First-principles data

## L12-ordered PtFe3
SevenNet-0 (machine-learned potential) results
frequency of the lowest Γ-point optical mode (negative values denote imaginary frequencies): 78.24 cm^-1

## SnGe4O5 (I4/mmm, tetragonal)
DFT-PBE results
theoretical density: 4.468 g cm⁻³
nearest-neighbor distance averaged over all atoms: 1.995 Å
a-axis lattice constant: 3.306 Å
unit-cell parameter c: 33.27 Å
mean O-site bond distance (CN = 6): 2.424 Å

## Ta-Nb-Ru compound TaNbRu6 (P4/mmm, tetragonal), [001], [110] shear strain component = +1.2%
DFT-r2SCAN results
nearest-neighbor distance averaged over all atoms: 2.729 Å
min. Nb–1NN distance: 2.730 Å
first-shell Nb bond distance (max.): 2.753 Å

## Re2CoB2 (rhenium cobalt boride) (P4/mbm, tetragonal)
SevenNet-0 (machine-learned potential) results
C11: 352.4 GPa
C12: 262.6 GPa
C13: 249.4 GPa
C33: 276.6 GPa
C44: -16.65 GPa

## Co2PCl (P3m1, trigonal)
PET-OMat-S (machine-learned potential) results
arithmetic mean of the Voigt and Reuss shear moduli: 16.03 GPa
VRH-averaged elastic modulus E: 45.09 GPa
C11: 92.54 GPa
C12: 49.34 GPa
C13: 72.73 GPa
C33: 237.8 GPa

## Co-Ag-Cu compound CoAg2Cu (Pmm2, orthorhombic)
DFT-r2SCAN results
density of states within about 0.2 eV of the Fermi energy: 0.361 states/eV per atom
mean carrier speed at the Fermi energy: 6.127 10⁵ m/s
spin polarization near the Fermi level: -29.27 %
maximum spin magnetic moment on a single atom: 2.018 μB

## Hg3P2 (Pn-3m)
DFT-PBEsol results
theoretical density: 9.053 g cm⁻³
nearest-neighbor distance averaged over all atoms: 2.704 Å
a-axis lattice constant: 6.245 Å
mean Hg-site bond distance (CN = 4): 2.704 Å

## sodium plumbite (C2/c, monoclinic)
vdW-DF2 results
remark: without LO-TO splitting
top zone-centre optical mode: 465 cm^-1

## Cd3SSe2 (Imm2, orthorhombic)
PBE+D3(BJ) results
atomic volume: 27.6 A^3/atom

## Na2CO3 (C2/m), +2% uniaxial strain along [001]
PBE+D3 results
conduction-band effective mass: 0.61 m_0

## Au-Ni-In compound AuNiIn (P63/mmc, hexagonal)
DFT-PBEsol results
atomic volume: 15.7 A^3/atom

## Mg2Cl3Br (P3m1)
PET-OMat-S+D3(BJ) (machine-learned potential) results
arithmetic mean of the Voigt and Reuss shear moduli: 14.42 GPa
VRH-averaged elastic modulus E: 36.63 GPa
C11: 72.48 GPa
C12: 22.84 GPa
C13: 10.76 GPa
C33: 30.56 GPa

## Na6SiWO8 (P2, monoclinic)
optB86b-vdW results
calculated energy gap: 3.07 eV

## IrNi3Ge4 (iridium nickel germanide) (P21/m, monoclinic)
MACE-MPA-0 (machine-learned potential) results
ΔH_f: -0.31 eV/atom

## Cs2AgSbCl6 double perovskite (Fm-3m), -1% biaxial strain in the (110) plane
DFT (LDA) results
hole effective mass (harmonic mean over directions): 0.322 m_0

## Sc2RuBiO6 (R3)
DFT-r2SCAN results
magnetic moment: 0.10 μB/atom